DFT results

| Crystal | Symmetry | Method | Result |
|---|---|---|---|
| BaCaPb2Sn2 | #166 | r²SCAN | density 6.51 g/cm³; formation energy ΔE_cp relative to the most competing phases 53 meV/atom; E_coh 3.26 eV/atom; DOS(E_F) 0.04 per eV per atom |
| In4N5Y | #36 | r²SCAN | density 6.39 g/cm³; formation energy ΔE_cp relative to the most competing phases 53 meV/atom; E_coh 4.18 eV/atom |